First-principles data

With HSE06 hybrid DFT, we obtain for substitutional Ir in diamond cubic Si (charge 0, spin 1/2, about C3v symmetry, nucleus: Si with 4 Si at 2.35 to 2.36 Å, 3.95 Å from the atom with the most spin, mean of 3 alike) (remark: the isotropic part lacks core polarization) a weakest principal silicon-29 hyperfine coupling of -34.4 MHz, a middle principal silicon-29 HFC value by magnitude of -35.6 MHz and a ²⁹Si A-tensor eigenvalue of greatest magnitude of -51.6 MHz.

Calculations on a vacant Si site in 4H-SiC (space group P63mc, no. 186) (4H polytype, charge -2, spin 1, on the quasi-cubic site of Si, about Cs symmetry, nucleus: Si with 4 C at 1.82 to 1.90 Å, 3.69 Å from the atom with the most spin, mean of 2 alike) with HSE06 hybrid DFT (remark: not fully relaxed; the isotropic part lacks core polarization) yield a weakest principal silicon-29 hyperfine coupling of 12.8 MHz, a middle principal silicon-29 HFC value by magnitude of 12.9 MHz and a ²⁹Si A-tensor eigenvalue of greatest magnitude of 13.4 MHz.